First-principles data

[PET-OMAD-S (machine-learned potential)] monoclinic Al₂As₆BGa₂In (space group #8): atomic volume = 22.0 Å^3/atom
[DFT-r2SCAN] cubic ordered Mg₀.₅Zn₀.₅Sc (space group #225), Li_Zn defect, substitution level 1/8: density of states within about 0.4 eV of the Fermi energy = 0.896 states/eV per atom
[SevenNet-0 (machine-learned potential)] Al2InGaP3Sb (space group Amm2): shear modulus (VRH average) = 25.14 GPa, modulus of elasticity (Hill average) = 66.61 GPa, largest normal-mode wavenumber at the simulation cell's Brillouin-zone center = 389.8 cm-1, energy relative to the composition-weighted average of In₃GaP₃Sb and Al₃GaP₃Sb in their Amm2 forms = -2.864 meV/atom, ν (Hill average) = 0.325, Vickers hardness predicted by an empirical model = 3.796 GPa
[rVV10] trigonal Br₂I₄Sn₃ (space group #164), Se_Br defect, doped with 12.5% selenium (remark: doubtful: the moment doesn't fit the electron count, so bands are partly filled on this k-mesh): net spin magnetisation per cell = 0.549 μB, maximum spin magnetic moment on a single atom = 0.141 μB
[DFT-HSE06] tetragonal AgAlMg₂Se₄ (space group #121), (100) facet, slab thickness = 11.9 Å: computed minimum direct band gap = 2.216 eV
[DFT-PBEsol] orthorhombic Au₂BaCa₂ (space group #36), Ca_Ba⁰ defect, 30 atoms/cell: density of states within about 0.4 eV of the Fermi energy = 0.710 states/eV per atom
[MACE-MPA-0 (machine-learned potential)] MgLaCu2Ga2 (space group P-3m1): wavenumber of the lowest-lying optical phonon at the Brillouin zone centre (negative if imaginary) = 72.65 cm-1
[DFT-HSE06] monoclinic IrK₂O₄ (space group #12), (001) facet, slab thickness = 5.8 Å: electron affinity (EA) = 2.71 eV
[DFT-r2SCAN] CrV, slab cut parallel to the (010) plane, ≈10-Å-thick layer, film plane {110} in the underlying cubic frame, outermost Cr exchanged for Mo: computed bandgap energy = 0.00 eV
[DFT-HSE06] orthorhombic Ge₂NdPd (space group #63): density of states within about 0.4 eV of the Fermi energy = 0.321 states/eV per atom, spin polarisation of the electronic states near the Fermi level = 2.30 %, maximum spin magnetic moment on a single atom = 3.066 μB
[DFT-PBEsol] tetragonal MoNi₂Zn (space group #123), (110) facet, slab thickness = 7.4 Å: E_vac − EF = 4.57 eV
[BEEF-vdW] tetragonal PdZn₈ (space group #139), (100) facet, slab thickness = 8.1 Å: computed bandgap energy = 0.00 eV
[SCAN+rVV10] trigonal AlGa₂N₃ (space group #157), Si_Ga defect (site 1 of 2), substitution level 1/12 (remark: doubtful: it includes the strain energy of another functional's geometry): energy of substitution = 0.66 eV
[DFT-PBEsol] tetragonal Co₂YZr (space group #123), (110) facet, slab thickness = 9.0 Å: surface energy σ = 1.50 J/m^2
[DFT-PBEsol] hexagonal FePb (space group #191): crystal density = 11.41 g/cc, average nearest-neighbor distance = 2.716 Å, a-axis lattice constant = 5.379 Å, lattice parameter c = 4.583 Å, mean Pb–neighbor distance (6 nearest neighbors) = 2.742 Å
[TM] trigonal AgS₆Ti₃ (space group #163), Br_S defect, substitution level 1/24: density of states within about 0.4 eV of the Fermi energy = 0.510 states/eV per atom